First-principles data

Task: estimate the GAM result for the (001) face of monoclinic ordered KTe<sub>0.5</sub>Se<sub>1.5</sub> [P2<sub>1</sub>/c] (6.3 Å film).
Answer: electron affinity 3.07 eV

Q: What does HSE06 give for a free-standing 2D crystal of Sn<sub>3</sub>S<sub>2</sub>Se<sub>4</sub>?
A: The electron affinity is 4.88 eV.

Q: What does r2SCAN give for the (101) face of tetragonal Hg<sub>2</sub>SiTe<sub>4</sub> [I-42m] (11.1 Å film)?
A: The electron affinity is 4.00 eV.

Task: estimate the PBEsol result for a sheet of ZrSn2Se6.
Answer: electron affinity 5.82 eV

Task: estimate the r2SCAN+D3(BJ) result for the (110) face of orthorhombic strontium stannate [Cmcm] (12.2 Å film).
Answer: electron affinity 2.60 eV

Task: estimate the HISS result for a (010)-cut slab of Cs<sub>2</sub>HOCl (about 9 Å thick (on the ordered crystal's own axes), with Rb for the outermost Cs).
Answer: electron affinity 1.03 eV

Task: estimate the HSEsol result for the (11-20) face of trigonal rubidium sodium iridium chloride (Rb<sub>2</sub>NaIrCl<sub>6</sub>) [P-3m1] (10.5 Å film).
Answer: electron affinity 3.06 eV

Task: estimate the r2SCAN result for the (11-20) face of rhombohedral Mg<sub>2</sub>Zn<sub>3</sub>S<sub>3</sub>Te<sub>2</sub> [R3m] (6.1 Å film).
Answer: electron affinity 3.07 eV

Q: What does PBEsol give for the (100) face of tetragonal cadmium mercury zinc telluride (CdHg<sub>2</sub>Zn<sub>2</sub>Te<sub>5</sub>) [I-4m2] (6.7 Å film)?
A: The electron affinity is 3.98 eV.

Q: What does LDA give for a free-standing 2D crystal of triclinic BiTe<sub>2</sub>Br<sub>4</sub> [P-1] (1 layer)?
A: The electron affinity is 5.44 eV.

Task: estimate the r2SCAN result for the (100) face of zircon-type gadolinium vanadate (3.6 Å film).
Answer: electron affinity 3.57 eV

Q: What does HSE06 give for the (100) face of tetragonal ordered CsCl<sub>0.75</sub>Br<sub>0.25</sub> [I4/mmm] (3.5 Å film)?
A: The electron affinity is 1.06 eV.

Q: What does r2SCAN-L give for a sheet of CdSn2O2Br2 [C2/m] (1 layer)?
A: The electron affinity is 3.23 eV.

Q: What does r2SCAN give for the (010) face of monoclinic niobium chromium telluride (NbCrTe<sub>5</sub>) [P2<sub>1</sub>/m] (7.6 Å film)?
A: The electron affinity is 5.11 eV.

Task: estimate the HISS result for the (100) face of orthorhombic Ga<sub>5</sub>N<sub>2</sub>P<sub>2</sub>As [Imm2] (5.5 Å film).
Answer: electron affinity 4.32 eV

Q: What does HSE06 give for the (001) surface of MgPb6S7 [C2/m] (9.1 Å film)?
A: The electron affinity is 3.04 eV.

Q: What does PBEsol give for the (11-20) face of rhombohedral ordered ScAs<sub>0.5</sub>Sb<sub>0.5</sub> [R-3m] (3.9 Å film)?
A: The electron affinity is 4.13 eV.

Q: What does PBEsol give for the (11-20) face of trigonal potassium copper iridium hydride (K<sub>2</sub>CuIrH<sub>6</sub>) [P-3m1] (8.4 Å film)?
A: The electron affinity is 2.22 eV.

Task: estimate the vdW-DF3-opt1 result for a (010)-cut slab of strontium zinc oxide (Sr<sub>2</sub>Zn<sub>3</sub>O<sub>5</sub>) (about 8 Å thick (on the ordered crystal's own axes), with Hg for the outermost Zn).
Answer: electron affinity 4.12 eV

Task: estimate the PBEsol result for the (010) face of orthorhombic rubidium copper vanadium sulfide (Rb<sub>2</sub>CuVS<sub>4</sub>) [Fddd] (16.6 Å film).
Answer: electron affinity 3.77 eV

Q: What does r2SCAN give for the (001) face of monoclinic sodium indium sulfide (Na<sub>5</sub>InS<sub>4</sub>) [P2<sub>1</sub>/m] (15.6 Å film)?
A: The electron affinity is 1.61 eV.

Q: What does PBEsol+D3(BJ) give for the (100) face of monoclinic AgIBr<sub>2</sub> [C2/m] (7.4 Å film)?
A: The electron affinity is 5.12 eV.

Q: What does PBEsol+D3 give for the (100) surface of Cd3Hg2Te5 [Imm2] (4.6 Å film)?
A: The electron affinity is 3.38 eV.

Task: estimate the r2SCAN result for the (001) face of tetragonal CsO<sub>4</sub>Br [I4<sub>1</sub>/amd] (7.4 Å film).
Answer: electron affinity 3.12 eV

Q: What does HISS give for the (001) face of pyrite palladium pernitride (9.7 Å film)?
A: The electron affinity is 3.84 eV.

Task: estimate the PBEsol result for the (010) face of monoclinic Cu<sub>2</sub>HgGeSTe<sub>3</sub> [Cm] (4.2 Å film).
Answer: electron affinity 4.38 eV

Task: estimate the HISS+SOC result for the (110) face of orthorhombic Ba<sub>4</sub>P<sub>2</sub>O [Cmce] (9.7 Å film).
Answer: electron affinity 1.29 eV

Q: What does HSE06+D3 give for a sheet of Re2SeTe3 [P-1] (1 layer)?
A: The electron affinity is 3.63 eV.

Task: estimate the HISS result for a free-standing 2D crystal of tetragonal copper chromium selenide (Cu<sub>2</sub>CrSe<sub>4</sub>) [I-42m] (3 layers).
Answer: electron affinity 4.46 eV

Q: What does PBEsol give for the (100) face of orthorhombic BeGeN<sub>2</sub> [Pna2<sub>1</sub>] (7.7 Å film)?
A: The electron affinity is 4.20 eV.

Task: estimate the HSE06 result for the (010) surface of Ag2SiSeTe2 [Cmc21] (11.1 Å film).
Answer: electron affinity 3.94 eV

Q: What does LDA give for the (010) face of orthorhombic Lu<sub>2</sub>S<sub>2</sub>Te [Immm] (5.2 Å film)?
A: The electron affinity is 3.58 eV.